compound; case; functional; minimum principal value of the onsite force-constant tensor Φii of the gold atom [eV/Å²]; Au self-force constant in the principal direction of intermediate stiffness [eV/Å²]; on-site force constant of Au along the stiffest direction [eV/Å²]
tetragonal rutile O2Sn; point defect Au_Sn, q = +1; DFT-HSE06; 41.8; 44.4; 56.6